Calculated properties

1. the aqueous cleavage of the Si-O bond of Si(OPO(OH)2)(OSiH3)2-OSiH3 (a cluster model of SiO2) by HF, 3 further explicit waters, etchant at 1 mol/L, associative path: ωB97M-V/C-PCM//B3LYP-D4 (remark: this method missed its lab check) effective activation Gibbs energy at 25 °C (maximum rise above the lowest preceding minimum, reactants included) 42.5 kJ mol⁻¹, base-10 logarithm of the per-bond Eyring rate in s⁻¹ at 25 °C and an etchant concentration of 1 mol L⁻¹ 5.3